DFT results

diamond-cubic Ge [Fd-3m], Li on Ge's site / DD-RSH-CAM (remark: a further charge may be stable; this method missed its lab check) / max. stable charge state q 0.00 e